Simulation summary

We ran optB88-vdW on BaSrGeTe5 (space group P1) and found that its density of states within about 0.4 eV of the Fermi energy is 0.170 states/eV per atom. We ran PBEsol on CuPt2B (space group Imma) and found that its density of states within about 0.4 eV of the Fermi energy is 0.342 states/eV per atom, its Voigt–Reuss–Hill shear modulus is 33.40 GPa, its VRH-averaged elastic modulus E is 94.91 GPa, its ω_max(Γ) of the simulation cell is 468.2 1/cm, its Poisson's ratio (Hill) is 0.421 and its polycrystalline P-wave velocity is 3.968 km/s.